First-principles data

LaYMg5Cd (space group #123) by vdW-DF-cx => density of states within about 0.4 eV of the Fermi energy 0.468 states/eV per atom
Hf8C3N3S2 (space group #164) by GGA-PBEsol => density of states within about 0.4 eV of the Fermi energy 0.286 states/eV per atom
NbW (space group #129) by GGA-PBEsol => density of states within about 0.4 eV of the Fermi energy 0.650 states/eV per atom
Heusler ZrCo2Al, substitutional hafnium on the zirconium site, on 1 of 8 sublattice sites by vdW-DF-C09 (remark: doubtful: the smearing may have much effect on the result) => density of states within about 0.4 eV of the Fermi energy 0.713 states/eV per atom, spin polarization P close to the Fermi level 14.65 %, total magnetic moment per cell 5.15 μ_B, largest atomic spin magnetic moment 0.348 μ_B
UCuP2 (space group #139), substitutional arsenic on the phosphorus site (4-fold site), doped with 12.5% arsenic by HSEsol => density of states within about 0.4 eV of the Fermi energy 0.319 states/eV per atom, spin polarization P close to the Fermi level 44.28 %, total magnetic moment per cell 8.536 μ_B, largest atomic spin magnetic moment 1.928 μ_B
AuSn2Sb (space group #166) by r2SCAN meta-GGA => density of states within about 0.4 eV of the Fermi energy 0.421 states/eV per atom
Hf2CrSi2 (space group #127) by N12 => density of states within about 0.4 eV of the Fermi energy 0.545 states/eV per atom
MnFe (space group #187) by GGA-PBEsol => density of states within about 0.4 eV of the Fermi energy 1.155 states/eV per atom
Ti2Cu3Ga (space group #10) by r2SCAN meta-GGA => density of states within about 0.4 eV of the Fermi energy 0.682 states/eV per atom, spin polarization P close to the Fermi level 8.41 %, largest atomic spin magnetic moment 0.926 μ_B
Mo4AgCuAl10 (space group #47), neutral oxygen at an interstitial site, calculated in a cell of 32 atoms by WC => density of states within about 0.4 eV of the Fermi energy 0.232 states/eV per atom
Hf6Fe5Ni (space group #12), substitutional cobalt on the iron site (site 2 of 3), on 1 of 10 sublattice sites by r2SCAN+rVV10 (remark: doubtful: the cells may be in different spin or electronic states, so their differences needn't come from the stated change) => density of states within about 0.4 eV of the Fermi energy 0.561 states/eV per atom, total magnetic moment per cell 5.792 μ_B
Y4ZrSi3 (space group P-31m) by HSE06 hybrid DFT => density of states within about 0.4 eV of the Fermi energy 0.486 states/eV per atom
Mg4Ag3Ga (space group #123) by GGA-PBEsol => density of states within about 0.4 eV of the Fermi energy 0.299 states/eV per atom
SrMg6Ag2 (space group #123), substitutional potassium on the strontium site, on 1 of 4 sublattice sites by DFT-LDA => density of states within about 0.4 eV of the Fermi energy 0.403 states/eV per atom
CaIr2SiGe (space group #129) by HSE06 hybrid DFT => density of states within about 0.4 eV of the Fermi energy 0.343 states/eV per atom
Y2Pt4ZnGa3 (space group #21), substitutional germanium on the gallium site (8-fold site), on 1 of 9 sublattice sites by SG4 => density of states within about 0.4 eV of the Fermi energy 0.481 states/eV per atom